V3Se2S2 (space group C2/m) by HSE → calculated band gap 0.6 eV
RbLi3Te2 (space group C2/m) by HSE → calculated band gap 3.2 eV
Ag<sub>3</sub>ReCl<sub>7</sub> (space group Cm) by HSE → calculated band gap 2.6 eV
K<sub>2</sub>Si<sub>2</sub>S<sub>5</sub> (space group C2/c) by r2SCAN+rVV10 → calculated band gap 3.7 eV
BeZnGe<sub>2</sub>As<sub>4</sub> (space group I-4) by GW (G0W0 from r2SCAN) → calculated band gap 1.5 eV
K<sub>2</sub>BiPuO<sub>6</sub> (space group Fm-3m) by r2SCAN+U → calculated band gap 1.2 eV
ScGaO3 (space group R-3) by HSE → calculated band gap 6.2 eV
Li<sub>2</sub>AmBr<sub>6</sub> (space group P-31m) by r2SCAN+rVV10 → calculated band gap 0.3 eV
Y<sub>4</sub>NiBi (space group P2<sub>1</sub>/m) by r²SCAN → calculated band gap 0.0 eV
(H<sub>3</sub>O)<sub>2</sub>GeF<sub>6</sub>·2H<sub>2</sub>O (space group P2<sub>1</sub>/c) by HSE → calculated band gap 7.9 eV
ordered Pt<sub>2</sub>Sn<sub>0.5</sub>Si<sub>0.5</sub> (space group R-3m) by HSE → calculated band gap 0.0 eV
La6RhPd3 (space group P21/c) by r²SCAN → calculated band gap 0.0 eV
ZrSn3F10 (space group Cmcm) by HSE → calculated band gap 5.1 eV
C<sub>14</sub>H<sub>4</sub>N<sub>2</sub>O<sub>8</sub>Pb<sub>2</sub> (space group C2/c) by HSE → calculated band gap 3.2 eV
Li<sub>4</sub>ZnRuO<sub>6</sub> (space group C2) by HSE → calculated band gap 0.3 eV
La<sub>6</sub>As<sub>3</sub>PSe<sub>2</sub> (space group C2/m) by r2SCAN+rVV10 → calculated band gap 0.0 eV
Y<sub>2</sub>CuS<sub>4</sub> (space group P2<sub>1</sub>/c) by r²SCAN → calculated band gap 2.0 eV
HgB<sub>2</sub>F<sub>6</sub> (space group C2/c) by r2SCAN+rVV10 → calculated band gap 3.4 eV
KNiRuBr<sub>6</sub> (space group P312) by r2SCAN+U+rVV10 → calculated band gap 0.6 eV
LaScMoO<sub>6</sub> (space group P312) by HSE → calculated band gap 4.0 eV
CaAu4Sn5 (space group Immm) by r²SCAN → calculated band gap 0.0 eV
LuSBr (space group Pmmn) by HSE → calculated band gap 3.8 eV
Sr<sub>2</sub>Pd<sub>3</sub>Al<sub>5</sub> (space group Ibam) by r²SCAN → calculated band gap 0.0 eV
NaTlSn<sub>2</sub>Se<sub>4</sub> (space group P2/m) by r2SCAN+rVV10 → calculated band gap 0.0 eV
CaPdGeO<sub>5</sub> (space group C2/c) by HSE → calculated band gap 1.7 eV
LiBaTaS4 (space group P21/m) by HSE → calculated band gap 3.1 eV
CsK<sub>2</sub>ScF<sub>6</sub> (space group P2<sub>1</sub>/c) by HSE → calculated band gap 8.4 eV
FrTlTe<sub>2</sub> (space group I4/mcm) by HSE → calculated band gap 0.9 eV
BaCa<sub>2</sub>MgSe<sub>4</sub> (space group Cmcm) by HSE → calculated band gap 2.8 eV
KLaTe<sub>4</sub> (space group P4/nbm) by r2SCAN+rVV10 → calculated band gap 0.7 eV
K<sub>2</sub>FeVS<sub>4</sub> (space group Fddd) by HSE → calculated band gap 2.0 eV
Sr<sub>2</sub>AgZn<sub>4</sub>In<sub>3</sub> (space group P-4m2) by r²SCAN → calculated band gap 0.0 eV